Simulation summary

Compound & Space group & Functional & Result \\
\hline
zirconium dibromide & P-1 & r²SCAN+rVV10 shifted to the HSE06 gap & RI at 589 nm (vibration direction 20° from a) 2.49; refractive index at 589 nm in a direction 36° from the b axis 3.03; refractive index at 50° from [001] at a wavelength of 589 nm 3.49 \\
Ba4CaF10 & I4/m & r²SCAN & Bader volume averaged over Ba sites 23.9 Å3; Bader volume averaged over Ca sites 12.4 Å3; Bader volume averaged over F sites 16.1 Å3 \\
CaAgTeF & P4/nmm & r²SCAN & n-type DOS effective mass 0.28 mₑ; N$_C$ (300 K) 3.7e+18 cm⁻³; spacing of the two lowest CBs 1.33 eV; hole effective mass 0.65 mₑ; DOS effective mass m*$_{DOS}$ (holes) 7.9 mₑ; N$_v$ at 300 K 5.6e+20 cm⁻³ \\
Ca$_5$Pt$_2$Sb & I4/mcm & r²SCAN & Fermi-level density of states g(E$_F$) in the presence of SOC 0.55 per eV per atom \\